Ti2CuAl3 (R-3m), neutral Ti-on-Cu antisite, 48-atom cell, from the pure elements by PET-OMat-S (machine-learned potential) → formation energy 1.3 eV
Cs2BiCl5 (I4mm), neutral Cl interstitial, 32-atom cell, from the pure elements by SevenNet-0 (machine-learned potential) → formation energy -0.8 eV
SrGaSi (I4₁md), neutral Sr monovacancy, 30-atom cell, chemical potentials of the pure elements by r2SCAN+D3(BJ)-ATM (remark: doubtful: it includes the strain energy of another functional's geometry) → formation energy 3.4 eV
Ti₂Mo₂S₅Te₃ (P3m1), neutral Te monovacancy (site 3 of 3), 36-atom cell, chemical potentials of the pure elements by MS-PBEl (remark: doubtful: it includes the strain energy of another functional's geometry) → formation energy 2.3 eV